Computed values

Formula; Space group; Method; Remark; Result
hcp tantalum; -; DFT-PBE; -; "density of states within about 0.2 eV of the Fermi level 1.308 states/eV per atom; mean Fermi velocity 4.591 10⁵ m/s; energy relative to the bcc structure 274.4 meV/atom"
iron; Fm-3m, no. 225; DFT (LDA); doubtful; "density of states within about 0.2 eV of the Fermi level 1.605 states/eV per atom; mean Fermi velocity 3.795 10⁵ m/s"